{"compound": "TlHg2CsTeSe3", "space_group": "P1, #1", "method": "HSE06 hybrid DFT", "remark": "doubtful: it includes the strain energy of another functional's geometry", "energy of mixing from CsHg2TlTe4 and CsHg2TlSe4 in the I222 structure [meV/atom]": 4.067}